Computed values

## reaction HCOOH(g) + e⁻ → HOCO⁺(g) + H(g) + 2e⁻, parent molecule: formic acid
PBE0-D3(BJ)//ωB97X-D3(BJ) results
minimum energy thermochemically required for the reaction at 0 K: 12.19 eV